Calculated properties

[r2SCAN+rVV10] β-Si₃N₄(0001) surface with 6.0 NH₂/nm² and 6.0 NH/nm², reaction N-SiH(NMe2)2* + NH2 → N-Si(NMe2)2* + NH3 (hydrogen abstraction by a radical; following N-H* + SiH(NMe2)3 → N-SiH(NMe2)2* + HNMe2; the grafted Si is bonded to one NH of the surface), simulation cell of area 1.50 nm² (remark: not checked against measurements): reaction energy (from the separated reactants to the separated products) = -0.72 eV, reaction energy (from the separated reactants to the separated products, at the best site found) = -0.77 eV, reaction energy (from the separated reactants to the adsorbed products, before desorption) = -1.01 eV, desorption energy of the gaseous product = 0.29 eV
[r2SCAN-D4//ωB97X-D3(BJ)] gas-phase dissociative ionization e⁻ + SnMeBr → SnBr⁺ + CH3 + 2 e⁻ (remark: not checked against measurements): thermochemical threshold energy at 0 K = 9.31 eV
[HSE06 on r2SCAN geometries] amorphous InGaZnO4 (cooled at 270 K/ps), O atom (bonded to 1 In, 1 Ga and 1 Zn; 2.89 Å from the defect) at an O vacancy holding two H (charge 0; as two H on metals; the missing O was bonded to 1 In, 1 Ga and 2 Zn; nearest metals Ga at 1.8 Å, Zn at 2.0 Å, In at 2.2 Å, Zn at 2.3 Å and In at 3.6 Å) (remark: such values missed their lab check; a learned potential made the glass): quadrupole coupling C_Q of ¹⁷O = 5.68 MHz
[HSE06-D3(BJ)//r2SCAN+rVV10] a-HfO₂ with a surface OH coverage of 6.7 per nm², inhibitor layer of ethanol (bound by EtOH + OH* → C2H5O* + H2O), supercell area of 1.19 nm² (remark: r2SCAN+rVV10 missed its lab check on layers' densities and losses; one patch of a glass that a learned potential made): reaction energy per added molecule (from 0 to 0.8 per nm²) = -0.18 eV, reaction energy per added molecule (from 0.8 to 1.7 per nm²) = -0.28 eV, reaction energy per added molecule (from 1.7 to 2.5 per nm²) = -0.17 eV, reaction energy per added molecule (from 2.5 to 3.3 per nm²) = -0.16 eV, reaction energy per added molecule (from 3.3 to 4.2 per nm²) = -0.10 eV, reaction energy per added molecule (from 4.2 to 5 per nm²) = -0.17 eV
[LAK on r2SCAN geometries] amorphous ternary oxide containing indium and zinc in a mole ratio of 1 to 3, In atom (bonded to 5 O; to 6 O without the defect; 2.69 Å from the defect) at an O vacancy (charge 0; the missing O was bonded to 2 In and 2 Zn; nearest metals In at 1.4 Å, Zn at 2.1 Å, In at 2.7 Å, Zn at 3.2 Å and Zn at 3.3 Å) (remark: such values missed their lab check, which had only other elements; a learned potential made the glass; includes a lasting rearrangement of the glass): quadrupole coupling C_Q of ¹¹⁵In = -161 MHz
[rev-vdW-DF2] Pt_Ni in NiAl(110) (Al/Ni-terminated, site depth 4.2 Å) (remark: this method missed its lab check on pure metals): substitution energy (Pt taken from solid Pt, Ni returned to ferromagnetic solid Ni) = -0.45 eV
[ωB97M-V without VV10//ωB97X-D3(BJ)] gaseous Mg(NEt2)(OH), name: (diethylamido)(hydroxo)magnesium: dipole moment = 0.36 D
[rev-vdW-DF2] HCOOH adsorbed on Mo(110) precovered with 8.0 Cl per nm², 1.12 nm² cell (remark: this method missed its lab check on clean surfaces): adsorption energy (negative if bound) = -0.50 eV, change in adsorption energy from the clean surface (positive if weaker) = 1.20 eV
[r2SCAN+rVV10] zinc blende Ga0.75Sc0.25N with In on 8.33% of the cation sites, stress-free, one quasi-random Ga32Sc12In4N48 cell (remark: not checked against measurements): lattice constant a = 4.623 Å
[rev-vdW-DF2] bilayer of MoSSe (S-Mo-Se from the bottom) on WSe2 sliding from AbA BaB to AbA CbC stacking, stacking order: bottom → top, anions: uppercase, in-plane lattices: strained to match (remark: not checked against measurements): lattice constant = 3.263 Å, change in the electrostatic potential step (vacuum above minus below) = -20.8 mV, switchable 2D polarization (half the magnitude of the change in the vertical dipole per area) = 0.092 pC/m
[ωB97M-V//ωB97X-D3(BJ)] gaseous RuBr, name: ruthenium monobromide: change in the cation's energy on relaxing from the neutral's geometry = -0.11 eV
[r2SCAN + Landauer transport] O at the asymmetric 60° grain boundary (-9 3 4)/(-5 -1 20) in C11b MoSi2, lowest arrangement found, 3.32 solute atoms per nm² (remark: this method missed its lab check on pure metals' clean boundaries; the solute changed the boundary's structure; a lower structure may exist; sensitive to the cell, as the crystal has few channels): specific resistance added to the clean boundary's = 7.2 fΩ m², specific resistance = 28.2 fΩ m², mean electron reflection probability (incident from the (-9 3 4) grain) = 76.4 %, mean electron reflection probability (incident from the (-5 -1 20) grain) = 80.0 %, Landauer conductance per area = 0.02769 ×10¹⁵ S/m²
[transition-state theory on ωB97M-V//PBE0-D3(BJ)] gas-phase reaction ZnCl(NiPr2) → ZnHCl + iPrN=CMe2 (remark: not checked against measurements): log10 of the high-pressure rate constant in s⁻¹ (200 °C) = -5.9, log10 of the high-pressure rate constant in s⁻¹ (300 °C) = -2.6, log10 of the high-pressure rate constant in s⁻¹ (400 °C) = -0.2
[RPBE//r2SCAN+rVV10] bare Ru(0001), reaction MoO2Cl* → MoO2* + Cl* (further dissociation; following MoO2Cl2 → MoO2Cl* + Cl*; the grafted Mo is bonded to three Ru of the surface), 1.01 nm² cell (remark: not checked against measurements; a higher saddle may lie on the way): activation barrier = 0.86 eV, reverse barrier = 0.18 eV
[transition-state theory on r2SCAN+rVV10] bare noncrystalline Al₂O₃, reaction Ru(EtCp)2 → Ru(EtCp)* + EtCp* (Ru(EtCp)2 = bis(ethylcyclopentadienyl)ruthenium), 10 Pa gas pressure, 1.11 nm² cell (remark: this method missed its lab check on sticking probabilities; includes a rearrangement of the surface; one patch of a glass that a learned potential made; the saddle covers only part of the step): Arrhenius activation energy of the reaction from the adsorbed state (250 °C) = 2.21 eV, log10 of the prefactor of the reaction from the adsorbed state in s⁻¹ (250 °C) = 13.8, log10 of the rate constant of the reaction from the adsorbed state in s⁻¹ (250 °C) = -7.4, log10 of the forward rate per site in s⁻¹, ignoring the reverse reaction (250 °C) = -7.6
[r²SCAN] AlN (P6₃mc), ordered Fe-for-Al substitution (1 per 8 Al sites), wurtzite-type, uncharged Al₇FeN₈ cell in space group P3m1, [0001] tensile loading with all other stresses relaxed to zero: volume change (at 1% tensile strain) = 0.6 %, volume change (at 2.5% tensile strain) = 1.5 %, volume change (at 5% tensile strain) = 3.1 %, volume change (at 7.5% tensile strain) = 4.9 %, volume change (at 10% tensile strain) = 6.9 %, volume change (at 12.5% tensile strain) = 9.0 %
[r²SCAN] bixbyite Y₂O₃, Cuᵢ (remark: the guest may have taken a host atom's site): Bader charge of the Cu atom (defect charge -1) = -0.48 e
[optB88-vdW//r2SCAN+rVV10] amorphous TiO2 with 4.1 OH per nm², reaction OH* + EtOH → OEt* + H2O (EtOH = ethanol), 1.46 nm² cell (remark: not checked against measurements; one patch of a glass that a learned potential made): reaction energy (from the separated reactants to the adsorbed products) = -0.73 eV, reaction energy (from the separated reactants to the separated products) = -0.02 eV, desorption energy of the gaseous product = 0.70 eV
[a mean-field microkinetic model on RPBE//rev-vdW-DF2 (worse than guessing on published processes)] thermal ALD of CoSi on Co/Si-terminated CoSi(100) using CpCo(CO)2 followed by SiH₂Cl₂, doses: 10 Pa for 2 s then 100 Pa for 10 s, with 5 s purges (remark: this model missed its lab check; growth from the precursor alone may be false; the model has no sink for the precursor's carbon, so any that stays limits growth; some by-products' volatility is assumed; no growth of CoSi, with solid C favoured; that may be false, as this functional puts deposition too far uphill; not yet steady): net Co growth per cycle (100 °C) = 0.00 atoms/nm², net Si growth per cycle (100 °C) = 0.0050 atoms/nm², net Co growth per cycle (200 °C) = 0.047 atoms/nm², net Si growth per cycle (200 °C) = 0.095 atoms/nm²
[r²SCAN] monoclinic P21/c Hf₀.₅Zr₀.₅O₂ with 6.25% cation-site La doping and 1.56% of O sites vacant for charge compensation, lattice-matched to the polar phase's (111) plane under 0% biaxial strain, own minimum-energy orientation, cation disorder from a single Hf₁₅Zr₁₅La₂O₆₃ SQS (remark: not checked against measurements; the monoclinic phase is strongly distorted): shortest edge of the pseudocubic cell = 4.963 Å, middle edge of the pseudocubic cell = 5.116 Å, longest edge of the pseudocubic cell = 5.310 Å
[r2SCAN-D4//ωB97X-D3(BJ)] gas-phase Mo(CO)₃(PH₃) fragmentation yielding Mo(CO)₂(PH₃) and CO (remark: not checked against measurements): bond dissociation energy at 0 K = 2.15 eV
[PBEsol ΔSCF on r2SCAN+rVV10 geometries] SiO₂ (amorphous, dried, strained and exposed Si, free OH: 1.4/nm²), C atom (bonded to 2 H and 2 C; the higher in binding energy of 2 such) of intact adsorbed BuSH, surface coverage 0.69 nm⁻² (remark: not checked against measurements; one small patch, and a learned potential made the glass; the surface is metastable, as it has a lower form): core-level C 1s binding-energy shift (relative to C bonded to 2 H and 2 C in gaseous BuSH, 1.52 and 1.53 Å from its heavy neighbours) = 0.49 eV
[r2SCAN with half a core hole] amorphous multicomponent oxide with In, Ga and Zn cations in a mole ratio of 5:1:3, O atom (neighbours Zn at 1.94 Å (which has 4 O), In at 2.16 Å (6 O), In at 2.17 Å (6 O), In at 2.23 Å (6 O)), no defects, quench #4, broadening = 1 eV, energy calibrated to expt. ZnO peak (remark: such values missed their lab check; a learned potential made the glass): onset of the O K-edge absorption (where the cross-section reaches 0.25 Mb) = 532.05 eV, centroid of the O K-edge absorption (over 528 to 548 eV) = 538.29 eV, peak energy of the O K-edge absorption (1st of 3 peaks) = 534.1 eV, peak energy of the O K-edge absorption (2nd of 3 peaks) = 539.1 eV, peak energy of the O K-edge absorption (3rd of 3 peaks) = 545.7 eV
[r²SCAN] monoclinic ordered Hf₀.₅Zr₀.₅O₂ (P2₁), Cu_Hf, alloy with ordered site occupancies (remark: the spin is unsure): local moment on the Cu atom (charge +1, in its PAW sphere) = 0.91 μB, local moment on the Cu atom (charge -1, in its PAW sphere) = 0.91 μB, local moment on the Cu atom (charge -2, in its PAW sphere) = 0.67 μB
[RPBE//r2SCAN+rVV10] clean Si(001)-(2×1) surface, εxx = εyy = −1.5%, reaction N (adatom) + Si (top layer) → N (top layer) + Si (adatom) (an adatom's exchange into the top layer), surface supercell of 2.29 nm² (remark: not checked against measurements): activation barrier = 0.85 eV, reverse barrier = 0.46 eV, overall barrier (largest rise from any state to a later one) = 0.92 eV
[PBE0-D3(BJ)] gaseous P(SiMe3)Cl2: P-Si distance (centre to ligand) = 2.297 Å, P-Cl distance (centre to ligand) = 2.072 Å, intrinsic atomic orbital charge on the central P = 0.32 e, Bader charge on the central P = 0.49 e
[r2SCAN + a Boltzmann size-effect model] CrB-type VB (Cmcm), (001) single crystal, transport along [100], fully diffuse surface scattering (p = 0) (remark: not checked against measurements; its bulk resistivity comes from a calculation that missed its lab check): thin-film resistivity at 295 K (5 nm thick) = 32.6 μΩ cm, thin-film resistivity at 295 K (10 nm thick) = 23.7 μΩ cm, thin-film resistivity at 295 K (20 nm thick) = 18.6 μΩ cm
[r²SCAN] amorphous In-Zn oxide (In:Zn = 1:1), In atom (bonded to 4 O and 1 H; to 5 O without the defect; 2.17 Å from the defect) at an O vacancy holding one H (charge +1; as H on metal; the missing O was bonded to 4 In; nearest metals In at 2.1 Å, In at 2.2 Å, In at 2.8 Å, Zn at 3.2 Å and In at 3.2 Å) (remark: not checked against measurements; a learned potential made the glass; includes a lasting rearrangement of the glass; without the cell's charged background, about 0.2 eV higher per unit of positive charge; with the core hole its sign may differ): initial-state In 1s binding-energy shift (relative to its element's mean in the defect-free film) = 0.59 eV, initial-state In 1s binding-energy shift (relative to the same atom without the defect) = 0.25 eV
[HSE06] baddeleyite (ZrO₂), V_O-V_O pair, most favourable atomic arrangement for each defect charge (remark: not checked against measurements): change in formation energy at a hydrostatic volume change of -1.5% (charge 0) = -30 meV, change in formation energy at a hydrostatic volume change of +1.5% (charge 0) = 9 meV, change in formation energy at -2% biaxial strain in the (001) plane (charge 0) = -28 meV, change in formation energy at +2% biaxial strain in the (001) plane (charge 0) = -110 meV, change in formation energy at -1% strain under uniaxial stress along [100] (charge 0) = 0 meV, change in formation energy at +1% strain under uniaxial stress along [100] (charge 0) = -9 meV
[HISS + transition-state theory with a kT/h prefactor] host O atom near the interface of a-HfO₂ on a-InGaZn₄O₇, 0.1 Å into the amorphous InGaZn4O7 from interface 2, total charge +1, reaction: O-H → H on another O, sought towards the channel's middle (remark: one path at one site in one model; not checked against measurements): log10 of the zero-point-corrected forward rate per second (at 125 °C) = 8.5, log10 of the zero-point-corrected forward rate per second (at 400 °C) = 10.5, log10 of the zero-point-corrected reverse rate per second (at 125 °C) = 7.4, log10 of the zero-point-corrected reverse rate per second (at 400 °C) = 9.9
[optB88-vdW//rev-vdW-DF2] the reaction Ir(CH2CHCH2)(CO)3* + O* → Ir(CH2CHCH2)(CO)2* + CO2* on Ir(111) (remark: the same calculation in rev-vdW-DF2 missed its lab check; a bond is so stretched that an adsorbate may be little more than its pieces; a ligand is bound by another atom than usual; a lower path, on which other bonds change too, may exist; only an estimate, as no saddle converged; further bonds break past the saddle): activation barrier from the separately adsorbed reactants = 1.09 eV
[r2SCAN+rVV10] otherwise H-covered Si(001)-(2×1) with SB steps (nonrebonded), reaction B2H6(g) → BH3* + BH3(g) (dissociative adsorption) at two neighbouring atoms of a step's edge (bare Si and bare Si), surface supercell of 4.73 nm² (remark: not checked against measurements): adsorption energy before reaction (negative if bound) = -0.22 eV, reaction energy (from the separated reactants to the separated products) = 1.07 eV